Simulation summary

According to r2SCAN+D3(BJ), W2Nb2Se7Te in Pm (+3% biaxial strain in the (001) plane, other dimensions held) has a density of states within about 0.4 eV of the Fermi level of 0.417 states/eV per atom, an energy relative to the unstrained cell of 23.26 meV/atom and a mean in-plane stress, positive in tension of 5.506 GPa.
According to PET-OMat-S+D3(BJ) (machine-learned potential), Mg4Te3S in Cm has a shear modulus (Hill average) of 11.99 GPa, a Young's modulus (Hill average) of 32.71 GPa, a Poisson's ratio (Hill average) of 0.363, a longitudinal speed of sound in a polycrystal of 3.965 km/s, a transverse speed of sound in a polycrystal of 1.836 km/s and an elastic Debye temperature of 198.4 K.
At the PBE+D3(BJ) level, calcium bromide chloride in P2/m (+2.4% (001) biaxial strain, out-of-plane dimension fixed) shows an electron effective mass of 0.77 electron masses.
According to GGA-PBEsol, HfVO₄ in P4̄m2 has a magnetic moment of 0.17 μB per atom.
According to GGA-PBE, rock-salt iron(II) oxide (starting from the R3̄m structure) has a magnetic moment of 2.00 μB per atom.
According to GGA-PBE, Al7As4Sb3 in R3m (+1% biaxial strain in the (0001) plane) has an electron effective mass of 0.08 electron masses.
According to DFT-LDA, manganese in Im3̄m has a density of states within about 0.2 eV of the Fermi level of 2.064 states/eV per atom and a mean Fermi velocity of 3.296 10⁵ m/s.
At the MACE-MPA-0 (machine-learned potential) level, Sr2ZrTiO6 in Amm2 shows a formation energy of -3.31 eV per atom.
According to r2SCAN+SOC, Si₄GeC₂Sn in Pm has a density of states within about 0.2 eV of the Fermi level of 0.218 states/eV per atom.
According to SCAN, ZnHgSSe in Pmm2 has a volume of 23.9 Å³ per atom.
At the GGA-PBEsol level, AuAg₃In₂ in P6̄m2 shows a density of states within about 0.2 eV of the Fermi level of 0.228 states/eV per atom.
According to GGA-PBE, an isolated sheet of Sc₂SeTe₂ (remark: doubtful) has an ionization energy of 5.34 eV.